{"compound": "tetragonal Ga2Ir2BaB", "space_group": "P4/mmm", "method": "r²SCAN", "size of the Ga NMR quadrupolar coupling CQ [MHz]": 1.85, "highest Ga NQR frequency [MHz]": 0.926, "Vzz(B) [×10²¹ V/m²]": 2.29, "B quadrupolar asymmetry parameter ηQ": 0.00, "size of the B NMR quadrupolar coupling CQ [MHz]": 2.25, "highest B NQR frequency [MHz]": 1.12}
{"compound": "orthorhombic Ir2VTi", "space_group": "Cmcm", "method": "r²SCAN", "size of the V NMR quadrupolar coupling CQ [MHz]": 3.25, "highest V NQR frequency [MHz]": 0.692}
{"compound": "Na2Sc2USe6", "space_group": "C2/m", "method": "r2SCAN+rVV10", "size of the Sc NMR quadrupolar coupling CQ [MHz]": 1.45, "highest Sc NQR frequency [MHz]": 0.306}
{"compound": "monoclinic YbVAs2O8", "space_group": "C2/m", "method": "r2SCAN+U", "size of the As NMR quadrupolar coupling CQ [MHz]": 36.0, "highest As NQR frequency [MHz]": 18.0}
{"compound": "orthorhombic AlNaK2Sb2", "space_group": "Ibam", "method": "r2SCAN+rVV10", "size of the Na NMR quadrupolar coupling CQ [MHz]": 1.87, "highest Na NQR frequency [MHz]": 0.943, "Vzz(Al) [×10²¹ V/m²]": 0.32, "Al quadrupolar asymmetry parameter ηQ": 0.64, "size of the Al NMR quadrupolar coupling CQ [MHz]": 1.14, "highest Al NQR frequency [MHz]": 0.320}
{"compound": "BaIn2Sn4", "space_group": "Cmmm", "method": "r²SCAN", "size of the In NMR quadrupolar coupling CQ [MHz]": 107, "highest In NQR frequency [MHz]": 17.7}
{"compound": "triclinic CsHPO3F (cesium hydrogen monofluorophosphate)", "space_group": "P-1", "method": "r²SCAN", "size of the H NMR quadrupolar coupling CQ [MHz]": 0.141, "highest H NQR frequency [MHz]": 0.111, "Vzz(P) [×10²¹ V/m²]": 7.57, "P quadrupolar asymmetry parameter ηQ": 0.98, "Vzz(F) [×10²¹ V/m²]": 16.6, "F quadrupolar asymmetry parameter ηQ": 0.05}
{"compound": "Zr2AlSb3", "space_group": "P-4m2", "method": "r²SCAN", "size of the Al NMR quadrupolar coupling CQ [MHz]": 12.6, "highest Al NQR frequency [MHz]": 3.79}
{"compound": "trigonal CrCdNaCl6", "space_group": "P-31c", "method": "r2SCAN+U+rVV10", "size of the Cl NMR quadrupolar coupling CQ [MHz]": 21.7, "highest Cl NQR frequency [MHz]": 12.0}
{"compound": "orthorhombic PdUGe", "space_group": "Pnma", "method": "r²SCAN", "size of the Ge NMR quadrupolar coupling CQ [MHz]": 18.0, "highest Ge NQR frequency [MHz]": 2.98}
{"compound": "tetragonal CuRbO", "space_group": "I4/mmm", "method": "r²SCAN", "size of the Cu NMR quadrupolar coupling CQ [MHz]": 49.1, "highest Cu NQR frequency [MHz]": 24.6, "Vzz(O) [×10²¹ V/m²]": -5.82, "O quadrupolar asymmetry parameter ηQ": 0.14, "size of the O NMR quadrupolar coupling CQ [MHz]": 3.61, "highest O NQR frequency [MHz]": 1.08}
{"compound": "orthorhombic ZrLaS3", "space_group": "Pnma", "method": "r²SCAN", "size of the Zr NMR quadrupolar coupling CQ [MHz]": 21.0, "highest Zr NQR frequency [MHz]": 6.28}
{"compound": "tetragonal InZnTi2", "space_group": "P4/mmm", "method": "r²SCAN", "size of the Zn NMR quadrupolar coupling CQ [MHz]": 17.9, "highest Zn NQR frequency [MHz]": 5.38, "Vzz(In) [×10²¹ V/m²]": -13.8, "In quadrupolar asymmetry parameter ηQ": 0.00, "size of the In NMR quadrupolar coupling CQ [MHz]": 258, "highest In NQR frequency [MHz]": 43.0}
{"compound": "tetragonal NiCo5Sc2B2", "space_group": "P4/mbm", "method": "r²SCAN", "size of the Ni NMR quadrupolar coupling CQ [MHz]": 13.0, "highest Ni NQR frequency [MHz]": 6.48, "Vzz(B) [×10²¹ V/m²]": 0.19, "B quadrupolar asymmetry parameter ηQ": 0.09, "size of the B NMR quadrupolar coupling CQ [MHz]": 0.184, "highest B NQR frequency [MHz]": 0.092}
{"compound": "orthorhombic Co5Hf2B4", "space_group": "Fmmm", "method": "r²SCAN", "size of the B NMR quadrupolar coupling CQ [MHz]": 1.04, "highest B NQR frequency [MHz]": 0.574}
{"compound": "monoclinic MgCuLaTe3", "space_group": "P21/m", "method": "r2SCAN+rVV10", "size of the Cu NMR quadrupolar coupling CQ [MHz]": 6.25, "highest Cu NQR frequency [MHz]": 3.13, "Vzz(Mg) [×10²¹ V/m²]": -0.56, "Mg quadrupolar asymmetry parameter ηQ": 0.21, "size of the Mg NMR quadrupolar coupling CQ [MHz]": 2.68, "highest Mg NQR frequency [MHz]": 0.796}
{"compound": "monoclinic Zr2CaF10", "space_group": "C2/c", "method": "r²SCAN", "size of the Zr NMR quadrupolar coupling CQ [MHz]": 19.3, "highest Zr NQR frequency [MHz]": 5.25}
{"compound": "orthorhombic AlZn4Cu2", "space_group": "Cmmm", "method": "r²SCAN", "size of the Al NMR quadrupolar coupling CQ [MHz]": 4.57, "highest Al NQR frequency [MHz]": 1.35}
{"compound": "tetragonal Rh2MgSc2", "space_group": "P4/mbm", "method": "r²SCAN", "size of the Mg NMR quadrupolar coupling CQ [MHz]": 11.2, "highest Mg NQR frequency [MHz]": 3.35, "Vzz(Rh) [×10²¹ V/m²]": 4.93, "Rh quadrupolar asymmetry parameter ηQ": 0.11}
{"compound": "trigonal V2MnTl3F9", "space_group": "P-3m1", "method": "r2SCAN+U", "size of the V NMR quadrupolar coupling CQ [MHz]": 0.020, "highest V NQR frequency [MHz]": 0.004}
{"compound": "BiAlRhO6", "space_group": "P-31c", "method": "r²SCAN", "size of the Al NMR quadrupolar coupling CQ [MHz]": 1.11, "highest Al NQR frequency [MHz]": 0.333, "Vzz(Rh) [×10²¹ V/m²]": 4.51, "Rh quadrupolar asymmetry parameter ηQ": 0.00, "Vzz(O) [×10²¹ V/m²]": 9.83, "O quadrupolar asymmetry parameter ηQ": 0.87}
{"compound": "monoclinic Zn8HfSc2", "space_group": "C2/m", "method": "r²SCAN", "size of the Hf NMR quadrupolar coupling CQ [MHz]": 1427, "highest Hf NQR frequency [MHz]": 297}
{"compound": "triclinic TiCrIn2F8", "space_group": "P-1", "method": "r2SCAN+U+rVV10", "size of the Cr NMR quadrupolar coupling CQ [MHz]": 8.47, "highest Cr NQR frequency [MHz]": 4.26, "Vzz(Ti) [×10²¹ V/m²]": 3.69, "Ti quadrupolar asymmetry parameter ηQ": 0.04, "size of the Ti NMR quadrupolar coupling CQ [MHz]": 22.0, "highest Ti NQR frequency [MHz]": 4.72}
{"compound": "tetragonal AlCuPt2Sr", "space_group": "I-4m2", "method": "r²SCAN", "size of the Cu NMR quadrupolar coupling CQ [MHz]": 4.63, "highest Cu NQR frequency [MHz]": 2.31, "Vzz(Al) [×10²¹ V/m²]": -0.22, "Al quadrupolar asymmetry parameter ηQ": 0.00, "size of the Al NMR quadrupolar coupling CQ [MHz]": 0.771, "highest Al NQR frequency [MHz]": 0.231}
{"compound": "BaTiIrO6", "space_group": "P312", "method": "r²SCAN", "size of the Ti NMR quadrupolar coupling CQ [MHz]": 4.68, "highest Ti NQR frequency [MHz]": 1.00, "Vzz(O) [×10²¹ V/m²]": 6.74, "O quadrupolar asymmetry parameter ηQ": 0.29, "size of the O NMR quadrupolar coupling CQ [MHz]": 4.17, "highest O NQR frequency [MHz]": 1.23}
{"compound": "monoclinic ScMg2LiSe4", "space_group": "P2/m", "method": "r²SCAN", "size of the Sc NMR quadrupolar coupling CQ [MHz]": 8.21, "highest Sc NQR frequency [MHz]": 1.76}
{"compound": "tetragonal Al2IrMgBa", "space_group": "P4/mmm", "method": "r²SCAN", "size of the Mg NMR quadrupolar coupling CQ [MHz]": 24.7, "highest Mg NQR frequency [MHz]": 7.40, "Vzz(Al) [×10²¹ V/m²]": -7.50, "Al quadrupolar asymmetry parameter ηQ": 0.22, "size of the Al NMR quadrupolar coupling CQ [MHz]": 26.6, "highest Al NQR frequency [MHz]": 7.90}
{"compound": "hexagonal Zn9Pd2Ca", "space_group": "P6/mmm", "method": "r²SCAN", "size of the Pd NMR quadrupolar coupling CQ [MHz]": 33.8, "highest Pd NQR frequency [MHz]": 10.1}
{"compound": "monoclinic Al2Ga2Ag5", "space_group": "C2/m", "method": "r²SCAN", "size of the Al NMR quadrupolar coupling CQ [MHz]": 3.78, "highest Al NQR frequency [MHz]": 1.01}
{"compound": "LaMgPd4Sb2", "space_group": "R-3m", "method": "r²SCAN", "size of the Mg NMR quadrupolar coupling CQ [MHz]": 0.965, "highest Mg NQR frequency [MHz]": 0.289, "Vzz(Sb) [×10²¹ V/m²]": -2.86, "Sb quadrupolar asymmetry parameter ηQ": 0.00, "size of the Sb NMR quadrupolar coupling CQ [MHz]": 37.5, "highest Sb NQR frequency [MHz]": 11.3}
{"compound": "hexagonal Ta3CoS6", "space_group": "P6322", "method": "r²SCAN", "size of the S NMR quadrupolar coupling CQ [MHz]": 5.43, "highest S NQR frequency [MHz]": 2.80}
{"compound": "trigonal SnScRbBr6", "space_group": "P312", "method": "r2SCAN+rVV10", "size of the Br NMR quadrupolar coupling CQ [MHz]": 95.7, "highest Br NQR frequency [MHz]": 49.4}